Computed values

Task: estimate the r2SCAN result for La2Pd6As (space group R-3m).
Answer: dNN(Pd–As) 2.52 angstrom and dNN(La–Pd) 2.97 angstrom

Task: estimate the r2SCAN result for Cu2ZnO3 (space group Pmmn).
Answer: dNN(Cu–O) 1.92 angstrom and dNN(Zn–O) 2.03 angstrom